Computed values

formula & system & method & remark & result \\
\hline
aqueous reaction Si(NH2)3-NH2 + HF + HCl (Si–N cleavage, silicon nitride cluster model) & 1 M pre-complexed etchant, +3 explicit H2O, associative route & ωB97M-V/C-PCM//B3LYP-D4 & this method missed its lab check & Gibbs free energy of the reactant complex relative to the separated reactants at 25 °C -45.9 kJ/mol; G_rel of the 1st TS (forming Si–F bond, 25 °C, zero at separated reactants) -27.5 kJ/mol; Gibbs free energy of the first intermediate (adduct) relative to the separated reactants at 25 °C -129.7 kJ/mol; second-intermediate free energy referenced to the free reactants (adduct, 25 °C) -126.3 kJ/mol; ΔG(isolated reactants → transition state 2) for cleavage of the Si–N bond at 25 °C -89.9 kJ/mol; product-complex free energy at 25 °C, referenced to the free reactants -170.5 kJ/mol \\
the aqueous cleavage of the Si-N bond of Si(NH2)2(OH)-NHSiH3 (a cluster model of silicon nitride) by OH⁻ & no further explicit waters, etchant at 1 mol/L, associative path & PBE0-D3(BJ)/SMD//B3LYP-D4 & this method missed its lab check; with so few waters the separated reactants lie too high, so the etchant seems too reactive & Gibbs free energy of the reactant complex relative to the separated reactants at 25 °C -33.6 kJ/mol; ΔG_TS1 referenced to the separate reactants (Si–O bond making and H transfer, T = 25 °C) 34.1 kJ/mol; ΔG_IM relative to the sum of the isolated reactants (adduct intermediate, T = 25 °C) -6.6 kJ/mol; Gibbs free energy of TS2 (Si–N bond cleavage with H transfer) relative to the separated reactants at 25 °C 39.8 kJ/mol; product-complex free energy at 25 °C, referenced to the free reactants -45.1 kJ/mol \\
Si–Ge oxidation by HO2⁻(aq) in SiGe modeled as the SiH(GeH3)(OH)-GeH3 cluster & 3 extra explicit H2O, [etchant] = 1 M, multistep oxidation pathway & PBE0-D3(BJ)/SMD//B3LYP-D4 & this method missed its lab check & Gibbs free energy of the reactant complex relative to the separated reactants at 25 °C -17.6 kJ/mol; G_rel of the 1st TS (forming Si–O bond, 25 °C, zero at separated reactants) 24.8 kJ/mol; ΔG_IM relative to the sum of the isolated reactants (adduct intermediate, T = 25 °C) -0.2 kJ/mol; Gibbs energy at 25 °C of the 2nd TS (forming bond Ge–O, breaking bonds Si–Ge and O–O, one hydrogen transfer) minus that of the separated reactants 6.7 kJ/mol; product-complex free energy at 25 °C, referenced to the free reactants -443.6 kJ/mol \\
scission of the Si-N bond of Si(NH2)(OH)2-NH2 (a Si3N4 model cluster) by HF2⁻ in aqueous solution & extra explicit waters: 3, etchant: 1 M, mechanism: associative & r2SCAN-D4/SMD//B3LYP-D4 & this method missed its lab check & Gibbs free energy of the reactant complex relative to the separated reactants at 25 °C -11.0 kJ/mol; G_rel of the 1st TS (forming Si–F bond, 25 °C, zero at separated reactants) 29.2 kJ/mol; Gibbs free energy of the first intermediate (adduct) relative to the separated reactants at 25 °C -36.8 kJ/mol; second-intermediate free energy referenced to the free reactants (adduct, 25 °C) -43.2 kJ/mol; ΔG(isolated reactants → transition state 2) for cleavage of the Si–N bond at 25 °C -26.9 kJ/mol; product-complex free energy at 25 °C, referenced to the free reactants -69.7 kJ/mol \\
the aqueous cleavage of the Si-O bond of Si(OSi(OH)3)F2-OSi(OH)3 (a cluster model of SiO2) by F⁻ & 3 further explicit waters, etchant at 1 mol/L, associative path & ωB97M-V/SMD//B3LYP-D4 & this method missed its lab check & Gibbs free energy of the reactant complex relative to the separated reactants at 25 °C -8.3 kJ/mol; G_rel of the 1st TS (forming Si–F bond, 25 °C, zero at separated reactants) 2.0 kJ/mol; Gibbs free energy of the first intermediate (adduct) relative to the separated reactants at 25 °C -15.2 kJ/mol; Gibbs free energy of TS2 (Si–O bond formation) relative to the separated reactants at 25 °C 7.9 kJ/mol; second-intermediate free energy referenced to the free reactants (adduct, 25 °C) 0.4 kJ/mol; ΔG(TS3, 2 H transfers) vs. separated reactants at 25 °C 33.0 kJ/mol \\
Si-H bond oxidation by H2O2 in water (SiGe cluster model SiH(GeH3)F-H) & 3 extra explicit H2O, [etchant] = 1 M, multistep oxidation pathway & ωB97M-V/C-PCM//B3LYP-D4 & this method missed its lab check & Gibbs free energy of the reactant complex relative to the separated reactants at 25 °C 24.7 kJ/mol; ΔG_IM relative to the sum of the isolated reactants (adduct intermediate, T = 25 °C) 51.3 kJ/mol; G_rel of TS2 (H–O formation, Si–H and O–O scission, 25 °C, zero at isolated reactants) 105.7 kJ/mol; product-complex free energy at 25 °C, referenced to the free reactants -423.6 kJ/mol \\
the aqueous cleavage of the Si-O bond of SiH-O at a corner of the cage Si4O6, whose other corners bear H (a cluster model of hydrogen silsesquioxane) by OH⁻ & 3 further explicit waters, etchant at 1 mol/L, associative path & PBE0-D3(BJ)/SMD//B3LYP-D4 & this method missed its lab check & Gibbs free energy of the reactant complex relative to the separated reactants at 25 °C 37.3 kJ/mol; Gibbs free energy of the first intermediate (adduct) relative to the separated reactants at 25 °C 29.5 kJ/mol; second-intermediate free energy referenced to the free reactants (adduct, 25 °C) -27.1 kJ/mol; G_rel of the 3rd TS (Si-O bond-breaking step, T = 25 °C, zero at isolated reactants) -20.0 kJ/mol; product-complex free energy at 25 °C, referenced to the free reactants -94.6 kJ/mol \\
aqueous cleavage of the Al-O bond of Al(OH)2(H2O)-OSi(OH)3 (a cluster model of a silicate of Al) by water (helped by NH3) & 3 additional explicit water molecules, 1 M etchant, hydrolysis & r2SCAN-D4/SMD//B3LYP-D4 & this method missed its lab check; includes the metal's uptake of water; the metal may hold too few waters; forms with a further bridge, which can be much lower, were left out & Gibbs free energy of the reactant complex relative to the separated reactants at 25 °C -52.9 kJ/mol; Gibbs energy of activation Δ‡G from separated reactants (aluminum–oxygen bond cleavage, T = 25 °C) 23.3 kJ/mol; product-complex free energy at 25 °C, referenced to the free reactants -38.4 kJ/mol \\
aqueous cleavage of the Sn-O bond of Sn(OH)3-OIn(OH)2(H2O) (a cluster model of an oxide of In, Ga, Zn or Sn, such as IGZO or ITO) by HCl & route starting with metal binding of the new group, in 1 M pre-associated etchant with 3 extra explicit solvent waters & r2SCAN-D4/SMD//B3LYP-D4 & this method missed its lab check; includes the metal's uptake of water; the metal may hold too few waters; forms with a further bridge, which can be much lower, were left out & Gibbs free energy of the reactant complex relative to the separated reactants at 25 °C -125.1 kJ/mol; G_rel of the 1st TS (forming Sn–Cl bond, 25 °C, zero at separated reactants) -108.0 kJ/mol; G_rel of the intermediate after coordination of a new non-water ligand to the metal and before bond cleavage (25 °C, reference: separated reactants) -145.2 kJ/mol; ΔG(isolated reactants → transition state 2) for cleavage of the Sn–O bond at 25 °C -84.5 kJ/mol; product-complex free energy at 25 °C, referenced to the free reactants -100.0 kJ/mol \\
Y–O bond cleavage by F⁻ in the yttrium silicate cluster model Y(OH)2(H2O)-OSi(OH)3 in aqueous solution & 3 additional explicit water molecules, 1 M etchant, pathway in which the metal first binds the incoming group & LC-ωPBE-D3(BJ)/SMD//B3LYP-D4 & this method missed its lab check; includes the metal's uptake of water; the metal may hold too few waters; forms with a further bridge, which can be much lower, were left out & Gibbs free energy of the reactant complex relative to the separated reactants at 25 °C -29.2 kJ/mol; G_rel of the 1st TS (forming Y–F bond, 25 °C, zero at separated reactants) -0.6 kJ/mol; ΔG of the first intermediate (bond unbroken, new non-aqua ligand on the metal) vs. separated reactants at 25 °C -45.4 kJ/mol; Gibbs free energy change from the isolated reactants to the second transition state (involving 2 H transfers) at 25 °C -25.2 kJ/mol; ΔG of the second intermediate vs. separated reactants (bond intact, new ligand other than H2O on the metal, 25 °C) -23.6 kJ/mol; product-complex free energy at 25 °C, referenced to the free reactants -9.3 kJ/mol \\
aqueous cleavage of the Si-O bond of Si(OH)-O at a corner of the prism Si6O9, on the edge between its two triangles, whose other corners bear H (a cluster model of SiO2) by F⁻ & extra explicit waters: 3, etchant: 1 M, mechanism: associative & ωB97M-V/SMD//B3LYP-D4 & this method missed its lab check & Gibbs free energy of the reactant complex relative to the separated reactants at 25 °C 14.1 kJ/mol; G_rel of the 1st TS (forming Si–F bond, 25 °C, zero at separated reactants) 38.2 kJ/mol; ΔG_IM relative to the sum of the isolated reactants (adduct intermediate, T = 25 °C) 12.4 kJ/mol; ΔG(isolated reactants → transition state 2) for cleavage of the Si–O bond at 25 °C 59.0 kJ/mol; product-complex free energy at 25 °C, referenced to the free reactants 17.2 kJ/mol \\
aqueous cleavage of the Si-O bond of Si(OSi(OH)3)(OH)2-OSi(OH)3 (a cluster model of SiO2) by HF2⁻ & extra explicit waters: 3, etchant: 1 M, mechanism: associative & PBE0-D3(BJ)/SMD//B3LYP-D4 & this method missed its lab check & Gibbs free energy of the reactant complex relative to the separated reactants at 25 °C -18.5 kJ/mol; ΔG_TS1 referenced to the separate reactants (Si–F bond making and H transfer, T = 25 °C) 29.6 kJ/mol; Gibbs free energy of the first intermediate (adduct) relative to the separated reactants at 25 °C 18.0 kJ/mol; second-intermediate free energy referenced to the free reactants (adduct, 25 °C) 24.9 kJ/mol; G_rel of the 3rd TS (Si-O bond-breaking step, T = 25 °C, zero at isolated reactants) 30.6 kJ/mol; product-complex free energy at 25 °C, referenced to the free reactants -15.6 kJ/mol \\
cleavage of the Si–Si bond in the Si cluster model SiH2(OH)-SiH(SiH3)2 by aqueous HF2⁻ & extra explicit waters: 3, etchant: 1 M, mechanism: associative & LC-ωPBE-D3(BJ)/SMD//B3LYP-D4 & this method missed its lab check & Gibbs free energy of the reactant complex relative to the separated reactants at 25 °C 22.0 kJ/mol; G_rel of the 1st TS (forming Si–F bond, 25 °C, zero at separated reactants) 57.5 kJ/mol; Gibbs free energy of the first intermediate (adduct) relative to the separated reactants at 25 °C 33.6 kJ/mol; relative Gibbs energy of TS2 (Si-Si cleavage, 25 °C, separated reactants = 0) 66.4 kJ/mol; G(INT2) − G(separated reactants) at 25 °C (bond broken, new group on the center) 57.2 kJ/mol; relative Gibbs energy of the third transition state (hydrogen transfer, 25 °C, separated reactants = 0) 57.8 kJ/mol \\
aqueous-phase Ge–Si bond scission in the SiGe cluster model Ge(SiH3)(OH)2-SiH3 by HF in the presence of HCl & 1 M pre-complexed etchant, +3 explicit H2O, associative route & PBE0-D3(BJ)/SMD//B3LYP-D4 & this method missed its lab check & Gibbs free energy of the reactant complex relative to the separated reactants at 25 °C 3.7 kJ/mol; ΔG_TS1 referenced to the separate reactants (Ge–F bond making and H transfer, T = 25 °C) 31.0 kJ/mol; ΔG_IM relative to the sum of the isolated reactants (adduct intermediate, T = 25 °C) 4.8 kJ/mol; Gibbs free energy of TS2 (Ge–Si bond cleavage with H transfer) relative to the separated reactants at 25 °C 150.2 kJ/mol; product-complex free energy at 25 °C, referenced to the free reactants -9.4 kJ/mol \\
Zr(OH)3-NH2 + H3O⁺ acid hydrolysis reaction (aq, Zr–N cleavage, cluster model of oxidized Zr nitride surface) & 3 additional explicit water molecules, 1 M etchant, hydrolysis & LC-ωPBE-D3(BJ)/SMD//B3LYP-D4 & this method missed its lab check; includes the metal's uptake of water; the metal may hold too few waters & Gibbs free energy of the reactant complex relative to the separated reactants at 25 °C -122.4 kJ/mol; Gibbs energy of activation Δ‡G from separated reactants (zirconium–nitrogen bond cleavage, T = 25 °C) -67.9 kJ/mol; product-complex free energy at 25 °C, referenced to the free reactants -110.9 kJ/mol \\
the aqueous cleavage of the Si-Si bond of SiH2(OH)-SiH3 (a cluster model of silicon) by OH⁻ & 3 further explicit waters, etchant at 1 mol/L, associative path & r2SCAN-D4/SMD//B3LYP-D4 & this method missed its lab check & Gibbs free energy of the reactant complex relative to the separated reactants at 25 °C -16.8 kJ/mol; G_rel of the 1st TS (forming Si–O bond, 25 °C, zero at separated reactants) 33.4 kJ/mol; Gibbs free energy of the first intermediate (adduct) relative to the separated reactants at 25 °C 14.4 kJ/mol; relative Gibbs energy of TS2 (Si-Si cleavage, 25 °C, separated reactants = 0) 21.8 kJ/mol; G(INT2) − G(separated reactants) at 25 °C (bond broken, new group on the center) -13.4 kJ/mol; relative Gibbs energy of the third transition state (hydrogen transfer, 25 °C, separated reactants = 0) -20.6 kJ/mol \\
aqueous cleavage of the Al-O bond of Al(OH)2(H2O)-OSi(OH)3 (a cluster model of a silicate of Al) by NH2OH (by its O) & 3 additional explicit water molecules, 1 M etchant, pathway in which the metal first binds the incoming group & ωB97M-V/SMD//B3LYP-D4 & this method missed its lab check; includes the metal's uptake of water; the metal may hold too few waters; forms with a further bridge, which can be much lower, were left out & Gibbs free energy of the reactant complex relative to the separated reactants at 25 °C -26.9 kJ/mol; G_rel of the 1st TS (forming Al–O bond, 25 °C, zero at separated reactants) 14.5 kJ/mol; ΔG of the first intermediate (bond unbroken, new non-aqua ligand on the metal) vs. separated reactants at 25 °C -23.0 kJ/mol; Gibbs free energy change from the isolated reactants to the second transition state (involving 2 H transfers) at 25 °C 29.1 kJ/mol; ΔG of the second intermediate vs. separated reactants (bond intact, new ligand other than H2O on the metal, 25 °C) 6.0 kJ/mol; G_rel of the 3rd TS (Al-O bond-breaking step, T = 25 °C, zero at isolated reactants) 12.5 kJ/mol \\
the aqueous cleavage of the Si-O bond of Si(OH)3-OSi(OH)3 (a cluster model of SiO2) by water (helped by F⁻) & 3 further explicit waters, etchant at 1 mol/L, associative path & PBE0-D3(BJ)/SMD//B3LYP-D4 & this method missed its lab check & Gibbs free energy of the reactant complex relative to the separated reactants at 25 °C -16.9 kJ/mol; ΔG_IM relative to the sum of the isolated reactants (adduct intermediate, T = 25 °C) 51.2 kJ/mol; Gibbs free energy of TS2 (Si–O bond cleavage with H transfer) relative to the separated reactants at 25 °C 55.1 kJ/mol; product-complex free energy at 25 °C, referenced to the free reactants -10.1 kJ/mol \\
aqueous cleavage of the B-O bond of [B(OH)F2-OSiH3]⁻ (a cluster model of borosilicate glass) by water (helped by H3PO4) & with 3 extra water molecules treated explicitly, 1 mol L⁻¹ etchant, via a dissociative pathway & LC-ωPBE-D3(BJ)/SMD//B3LYP-D4 & this method missed its lab check & Gibbs free energy of the reactant complex relative to the separated reactants at 25 °C 5.8 kJ/mol; Gibbs energy of the first transition state relative to the separated reactants (B-O breaks and H transfer, 25 °C) 77.9 kJ/mol; G_INT − ΣG(isolated reactants) at 25 °C for the bond-broken intermediate with the vacated site unoccupied 65.7 kJ/mol; product-complex free energy at 25 °C, referenced to the free reactants 13.7 kJ/mol \\
Si–F bond scission by OH⁻(aq) in the Si(SiH3)3–F cluster representing a halogen-etched Si surface & no further explicit waters, etchant at 1 mol/L, associative path & ωB97M-V/C-PCM//B3LYP-D4 & this method missed its lab check; with so few waters the separated reactants lie too high, so the etchant seems too reactive & Gibbs free energy of the reactant complex relative to the separated reactants at 25 °C 22.3 kJ/mol; ΔG_IM relative to the sum of the isolated reactants (adduct intermediate, T = 25 °C) -108.6 kJ/mol; ΔG(isolated reactants → transition state 2) for cleavage of the Si–F bond at 25 °C -76.8 kJ/mol; product-complex free energy at 25 °C, referenced to the free reactants -97.6 kJ/mol \\
aqueous cleavage of the Si-N bond of SiF3-N(SiH3)2 (a cluster model of silicon nitride) by water (helped by NH4⁺) & extra explicit waters: 3, etchant: 1 M, mechanism: associative & ωB97M-V/C-PCM//B3LYP-D4 & this method missed its lab check & Gibbs free energy of the reactant complex relative to the separated reactants at 25 °C 37.7 kJ/mol; G_rel of the 1st TS (forming Si–O bond, 25 °C, zero at separated reactants) 49.2 kJ/mol; Gibbs free energy of the first intermediate (adduct) relative to the separated reactants at 25 °C 31.5 kJ/mol; second-intermediate free energy referenced to the free reactants (adduct, 25 °C) 32.8 kJ/mol; relative Gibbs energy of the third transition state (hydrogen transfer, 25 °C, separated reactants = 0) 54.2 kJ/mol; G_rel of the 3rd intermediate (adduct, T = 25 °C, zero at isolated reactants) 22.0 kJ/mol \\
the aqueous cleavage of the Si-O bond of Si(CH3)2(OH)-OSiH3 (a cluster model of a low-k organosilicate) by HF & 3 further explicit waters, etchant at 1 mol/L, associative path & LC-ωPBE-D3(BJ)/SMD//B3LYP-D4 & this method missed its lab check & Gibbs free energy of the reactant complex relative to the separated reactants at 25 °C 24.2 kJ/mol; relative Gibbs free energy of TS1 (Si-F bond forming and 3 H transfers, 25 °C, separated reactants set to zero) 85.0 kJ/mol; Gibbs free energy of the first intermediate (adduct) relative to the separated reactants at 25 °C 76.1 kJ/mol; second-intermediate free energy referenced to the free reactants (adduct, 25 °C) 78.9 kJ/mol; product-complex free energy at 25 °C, referenced to the free reactants 14.8 kJ/mol \\
oxidation of the Si–C bond in SiF3-CH3 (a cluster model of a low-k organosilicate dielectric) by aqueous H2O2 & 3 extra explicit H2O, [etchant] = 1 M, multistep oxidation pathway & LC-ωPBE-D3(BJ)/SMD//B3LYP-D4 & this method missed its lab check & Gibbs free energy of the reactant complex relative to the separated reactants at 25 °C 32.0 kJ/mol; ΔG_IM relative to the sum of the isolated reactants (adduct intermediate, T = 25 °C) 54.5 kJ/mol; Gibbs energy of the second transition state relative to the separated reactants (C-O forms, Si-C breaks and O-O breaks, 25 °C) 163.1 kJ/mol; product-complex free energy at 25 °C, referenced to the free reactants -311.3 kJ/mol \\
the aqueous oxidation of the Si-H bond of Si-H at a corner of a ten-atom cage cut from silicon and capped with H, as on a (111) face (a cluster model of silicon) by peracetic acid & 3 further explicit waters, etchant at 1 mol/L, one-step oxidation & ωB97M-V/C-PCM//B3LYP-D4 & this method missed its lab check & Gibbs free energy of the reactant complex relative to the separated reactants at 25 °C 33.8 kJ/mol; product-complex free energy at 25 °C, referenced to the free reactants -373.8 kJ/mol \\